Simulation summary

non-crystalline In–Ga–Zn oxide with [In]:[Ga]:[Zn] = 2:1:1, Zn atom (neighbours O at 1.87, 1.93 and 1.96 Å; nearest metal Zn at 3.13 Å; 2.93 Å from the defect) at interstitial H (charge +1; as a hydroxyl; nearest metals Zn at 2.3 Å, Ga at 2.4 Å, Zn at 2.9 Å, Zn at 3.0 Å and In at 3.0 Å); LAK ΔSCF on r2SCAN geometries (remark: not checked against measurements; a learned potential made the glass; the structure isn't a minimum in HSE06; without the cell's charged background, about 0.2 eV higher per unit of positive charge); core-level Zn 2p binding-energy shift (relative to its element's mean in the defect-free film) 0.68 eV
rutile GeO2 (P42/mnm), vacancy of O next to a vacancy of O, in its lowest form at each charge; r2SCAN (remark: the supercell may bias an open shell's anisotropy; not checked against measurements); slope of the formation energy with tensile biaxial strain in the (001) plane (charge +1, Fermi level at the valence band top) -228 meV/%; slope of the formation energy with tensile strain under uniaxial stress along [100] (charge +1, Fermi level at the valence band top) -60 meV/%
oxygen-vacancy–sulfur complex near the interface of an amorphous HfO$_2$ film on amorphous InGa$_3$Zn$_2$O$_8$, d$_{int}$ = 0.7 Å (in a-InGa$_3$Zn$_2$O$_8$, from interface #1); HSE06 (remark: one site in one model); net spin moment (charge state +4) 0.00 μB; length of the S atom's shortest bond, to O (charge state +4) 1.561 Å; intrinsic atomic orbital (IAO) charge of the S atom (charge state +4) 0.86 e
detachment of CH$_2$CHCH from surface-bound Ni(CH$_2$CHCH), with both CH$_2$CHCH and Ni staying adsorbed, on Ni(111); RPBE//rev-vdW-DF2; activation barrier from the adsorbed reactant 0.30 eV
gas-phase reaction W(CO)5(PEt3) → W(CO)4(PEt3) + CO; a collision-limit estimate on CCSD(T)//PBE0-D3(BJ) (remark: not checked against measurements); log10 of an upper bound on the high-pressure rate constant in s⁻¹ (200 °C) -1.5; log10 of an upper bound on the high-pressure rate constant in s⁻¹ (300 °C) 2.0; log10 of an upper bound on the high-pressure rate constant in s⁻¹ (400 °C) 4.4
SiO$_2$ in the amorphous state, reaction Si-O + HBr → Si-Br + H-O of one molecule with one Si-O bond, mean from a sample of 3 typical bonds; PBE0-D3(BJ) on r2SCAN+rVV10 geometries (remark: the same calculation in r2SCAN+rVV10 missed its lab check on reaction energies; a learned potential made the glass; at some sites the attacked bond doesn't fully break); reaction energy (from the free gas and the empty glass, negative if favourable) 1.18 eV
bare, unpassivated amorphous InGaZnO$_4$, surface Zn atom (bonded to 3 O, and to N of the adsorbate; 1.1 Å below the adsorbate-free surface's top heavy atom) beside reacted ZrCp(NMe2)3 (split into C9H17N2Zr (on O and Zn) and C2H6N (on Ga)), adsorbed at a surface density of 0.86 × 10¹⁴ per cm²; HSE06 ΔSCF on r2SCAN+rVV10 geometries (remark: its lab check passed, but had no case like this; one small patch, and a learned potential made the glass; its calibration, in a metal, may not carry over; other products may be lower); core-level Zn 2p3/2 binding energy (from the vacuum level of the adsorbate-free surface, calibrated to one measured line) 1027.63 eV
the reactant complex of the gas-phase oxidative addition MoBr4 + Si2H6 → Mo(SiH3)2Br4, triplet; PBE0-D3(BJ)//ωB97X-D3(BJ) (remark: not checked against measurements); enthalpy at 298 K relative to the separated reactants -15.4 kJ/mol